r2SCAN predicts that Nd2Ni12P7 (P-6) (remark: 4f moments left out) has a magnetization M of 0.0 Bohr magnetons per atom.
r2SCAN+rVV10 gives ordered Cd₀.₅Zn₁.₅SbN₃ (No. 4) a magnetization M of 0.0 Bohr magnetons per atom.